We ran HSE06@PBE on ferroelectric NbLiO₃ (-2% axial strain in the [112̄0] direction) and found that its calculated minimum direct energy gap is 5.411 eV. Measurements on unstrained NbLiO3 (R3c) find a smallest direct gap of 4.3 eV (single crystal, 298 K, direct transition). When tetragonal MoBaS₄ (I4₁/a, tetragonal) (-2% axial strain in the [001] direction) is calculated with TPSS, the calculated minimum direct energy gap is 1.284 eV. We ran PBE on a two-dimensional structure of ordered HfPtSe₁.₅S₂.₅ (biaxial strain ε∥ = +0.75%) and found that its calculated minimum direct energy gap is 1.204 eV. We ran HSE06 on trigonal HgCdPCl (P3m1, trigonal) and found that its calculated minimum direct energy gap is 0.163 eV.